Simulation summary

compound & space group & functional & result \\
\hline
tin thiohypodiphosphate & Pc & r2SCAN meta-GGA & 46 component of the elastic stiffness tensor in Voigt notation 0.7 GPa \\
BaGd$_2$O$_5$Pd & P4/mbm & r2SCAN meta-GGA & electron effective mass 3.30 m_e \\
YbHg3 & P63/mmc & r2SCAN meta-GGA & average QTAIM atomic volume of Yb 16.9 Å³; average QTAIM atomic volume of Hg 26.3 Å³ \\
Al$_2$AuCu$_8$ & C2/m & r2SCAN meta-GGA & L* 84; redness (a*) 8; CIELAB yellow-blue coordinate b* 10; CIELAB chroma C* 13 \\
GeNaS$_7$Sm$_3$ & P6$_3$ & r2SCAN meta-GGA & electron effective mass 0.95 m_e \\
B$_2$In$_3$O$_{12}$Ta$_3$ & P$\bar{6}$2m & r2SCAN meta-GGA & E$_{form}$ -2.4 eV/atom \\
RbNaB2Br8 & R-3 & r²SCAN+rVV10 & conduction-band density-of-states effective mass 3.6 m_e; N$_c$ at room temperature 1.7e+20 cm⁻³; ΔE to next CB 0.00 eV; effective mass of holes 5.5 m_e; DOS effective mass m*$_{DOS}$ (holes) 14 m_e; effective density of states in the valence band at room temperature 1.3e+21 cm⁻³ \\
NiPd4Zn3 & P4/mmm & r2SCAN meta-GGA & shortest Ni–Pd bond length 2.60 Å; shortest Pd–Zn bond length 2.60 Å \\
Ni2ScSbO6 & R3 & r²SCAN+U & electron effective mass 0.50 m_e \\
RuTa$_{11}$ & Immm & r2SCAN meta-GGA & compression modulus 213 GPa \\
Ba$_4$PdZn$_3$ & Pmm2 & r2SCAN meta-GGA & 44 component of the elastic stiffness tensor in Voigt notation 10.7 GPa; 55 component of the elastic stiffness tensor in Voigt notation 9.6 GPa; 66 component of the elastic stiffness tensor in Voigt notation 4.2 GPa \\
Sc4Ru2PdCu & R-3m & r2SCAN meta-GGA & 11 component of the elastic stiffness tensor in Voigt notation 203 GPa; 12 component of the elastic stiffness tensor in Voigt notation 99.2 GPa; 13 component of the elastic stiffness tensor in Voigt notation 94.4 GPa; 33 component of the elastic stiffness tensor in Voigt notation 208 GPa; 44 component of the elastic stiffness tensor in Voigt notation 48.0 GPa; 14 component of the elastic stiffness tensor in Voigt notation -7.1 GPa \\
AgCu$_2$F$_8$La & I$\bar{4}$ & r²SCAN+U & number of 4d electrons per silver atom in filled states 9.9; occupied Ag 4d band center relative to the valence band maximum -0.45 eV; number of 5d electrons per lanthanum atom in filled states 0.9; occupied La 5d band center relative to the valence band maximum -4.49 eV; number of 4f electrons per lanthanum atom in filled states 0.2; occupied La 4f band center relative to the valence band maximum -3.67 eV \\
C$_{13}$H$_9$Cu$_2$IN$_4$ & P2$_1$/m & r²SCAN+rVV10 & modulus of the iodine nuclear quadrupole coupling e²Qq/h 274 MHz; highest I NQR frequency 74.0 MHz \\
Br$_6$K$_2$NaU & P2$_1$/c & r²SCAN+U & average QTAIM atomic volume of K 23.0 Å³; average QTAIM atomic volume of Na 9.8 Å³; average QTAIM atomic volume of U 22.7 Å³; average QTAIM atomic volume of Br 44.4 Å³ \\
Tl3Cu3Ta2S8 & C2 & r²SCAN+rVV10 & electron effective mass 0.97 m_e \\
CNi$_2$Si$_2$Y$_2$ & C2/m & r2SCAN meta-GGA & V/N 15 A^3/atom \\
AsBa$_2$Ge$_2$In$_2$ & C2/m & r2SCAN meta-GGA & principal EFG component V$_{zz}$ at the As site 19.7 ×10²¹ V/m²; electric field gradient asymmetry η at the arsenic nucleus 0.07; modulus of the arsenic nuclear quadrupole coupling e²Qq/h 148 MHz; highest As NQR frequency 74.3 MHz \\
C$_7$H$_8$S & P2$_1$/c & r²SCAN+rVV10 & distance to the convex hull 123 meV atom⁻¹; energy of cohesion 4.77 eV/atom; ρ 1.36 g/cm3 \\
gallium iodate & P6$_3$ & r2SCAN meta-GGA & modulus of elasticity in shear 20.4 GPa; Young's modulus 51.7 GPa; transverse contraction ratio 0.27; ρ 5.15 g/cm3; bulk modulus (K) 34.6 GPa; universal anisotropic index 1.4 \\
Sr6PtAu2 & P21/c & r2SCAN meta-GGA & density of states at the Fermi level with spin-orbit coupling 0.57 per eV per atom \\
Co$_2$In$_5$Y & Immm & r2SCAN meta-GGA & number of 5p electrons per indium atom in filled states 2.2; occupied In 5p band centre relative to E$_F$ -3.57 eV \\
HfTi$_2$Zn & P4/mmm & r2SCAN meta-GGA & modulus of the Ti atomic spin moment with SO coupling 0.78 Bohr magnetons \\
AlO$_6$TeY & P$\bar{3}$1c & r2SCAN meta-GGA & 11 component of the elastic stiffness tensor in Voigt notation 322 GPa; 12 component of the elastic stiffness tensor in Voigt notation 128 GPa; 13 component of the elastic stiffness tensor in Voigt notation 102 GPa; 33 component of the elastic stiffness tensor in Voigt notation 218 GPa; 44 component of the elastic stiffness tensor in Voigt notation 88.6 GPa; 15 component of the elastic stiffness tensor in Voigt notation 29.8 GPa \\
FeSeCl7 & P1 & r²SCAN+U+rVV10 & 45 component of the elastic stiffness tensor in Voigt notation 0.2 GPa; 46 component of the elastic stiffness tensor in Voigt notation -0.6 GPa; 56 component of the elastic stiffness tensor in Voigt notation 0.0 GPa \\
Ag$_6$AlMg$_2$ & P4$_2$/mnm & r2SCAN meta-GGA & imaginary dielectric function ε$_2$ (interband only) at 0.5 eV 93; imaginary dielectric function ε$_2$ (interband only) at 0.75 eV 60; imaginary dielectric function ε$_2$ (interband only) at 1 eV 53; imaginary dielectric function ε$_2$ (interband only) at 1.25 eV 26; imaginary dielectric function ε$_2$ (interband only) at 1.5 eV 15; imaginary dielectric function ε$_2$ (interband only) at 2 eV 10 \\
GaAsSeS3 & P1 & r²SCAN+rVV10 & principal EFG component V$_{zz}$ at the Ga site 2.39 ×10²¹ V/m²; electric field gradient asymmetry η at the gallium nucleus 0.18; modulus of the gallium nuclear quadrupole coupling e²Qq/h 9.89 MHz; highest Ga NQR frequency 4.97 MHz; principal EFG component V$_{zz}$ at the As site -1.45 ×10²¹ V/m²; electric field gradient asymmetry η at the arsenic nucleus 0.34 \\
AmO$_6$OsRa$_2$ & Fm$\bar{3}$m & r2SCAN meta-GGA & L* 44; redness (a*) -10; CIELAB yellow-blue coordinate b* -3; CIELAB chroma C* 10 \\
Rb4BaU3O12 & Im-3m & HSE06 hybrid DFT & computed energy gap 3.8 eV \\
Ca2Mn(BO3)2 & C2/m & r²SCAN+U & net spin moment 0.0 μB per atom \\
C15H6CuN7S & Pmn21 & r²SCAN+rVV10 & modulus of the sulfur nuclear quadrupole coupling e²Qq/h 36.2 MHz; highest S NQR frequency 18.3 MHz \\
RbSTl & Pnma & r²SCAN+rVV10 & E$_{form}$ -0.9 eV/atom \\